When moissanite-6H (SiC) is calculated with GFN1-xTB (tight binding), the minimum optical phonon frequency ω$_{min}$ at the Γ point (imaginary modes negative) is 123.2 cm^-1.

When InB$_{3}$SbAs$_{3}$ (Pm) is calculated with hybrid DFT (HSE06), the minimum optical phonon frequency ω$_{min}$ at the Γ point (imaginary modes negative) is 34.92 cm^-1.

We ran hybrid DFT (HSE06) on LaSb2O4I (P4/mmm) and found that its minimum optical phonon frequency ω$_{min}$ at the Γ point (imaginary modes negative) is -39.82 cm^-1.

When Sn$_{2}$Si$_{2}$CGe$_{3}$ (Amm2) (-3% uniaxial strain along [001]) is calculated with hybrid DFT (HSE06), the minimum optical phonon frequency ω$_{min}$ at the Γ point (imaginary modes negative) is 49.60 cm^-1.

When Ta$_{2}$CuSb$_{3}$ (P$\bar{4}$m2) is calculated with DFT-PBEsol, the minimum optical phonon frequency ω$_{min}$ at the Γ point (imaginary modes negative) is 85.12 cm^-1.

We ran PET-OMAD-S (machine-learned potential) on AlGaZnSe$_{3}$Te (P1) and found that its minimum optical phonon frequency ω$_{min}$ at the Γ point (imaginary modes negative) is 68.64 cm^-1.

When AlNiAs (F$\bar{4}$3m) is calculated with DFT (r2SCAN), the minimum optical phonon frequency ω$_{min}$ at the Γ point (imaginary modes negative) is 201.8 cm^-1.

We ran SevenNet-0 (machine-learned potential) on Ir$_{2}$Sc$_{3}$Hf (Fmm2) and found that its minimum optical phonon frequency ω$_{min}$ at the Γ point (imaginary modes negative) is 56.42 cm^-1.

We ran DFT-PBEsol on D022 Ni$_{3}$V (+1.5% biaxial strain in the (001) plane) and found that its minimum optical phonon frequency ω$_{min}$ at the Γ point (imaginary modes negative) is 207.9 cm^-1.

When PtLi$_{2}$H$_{6}$ (Fm$\bar{3}$m) (+3.6% biaxial strain in the (001) plane, other dimensions held) is calculated with DFT-PBEsol, the minimum optical phonon frequency ω$_{min}$ at the Γ point (imaginary modes negative) is 129.3 cm^-1, the direction-averaged optical dielectric constant is 4.196, the isotropically averaged refractive index n(λ → ∞) is 2.048 and the optical birefringence (extraordinary minus ordinary) is -0.001.

When CNH$_{6}$F (R3m) (+1.5% biaxial strain in the (0001) plane) is calculated with PET-OMAD-S+D3(BJ) (machine-learned potential), the minimum optical phonon frequency ω$_{min}$ at the Γ point (imaginary modes negative) is 131.3 cm^-1.

When HfGe$_{2}$ (Fddd) (on the lattice of TiGe2) is calculated with DFT-PBEsol, the minimum optical phonon frequency ω$_{min}$ at the Γ point (imaginary modes negative) is 112.7 cm^-1.